Computed values

- CH3SiH[N(CH3)2]2 at a temperature of 100 °C: B3LYP-D3(BJ) energies with OrbMol vibrations in transition-state theory and a hole-coating simulation base-10 logarithm of the coverage fraction on the slower surface -10.1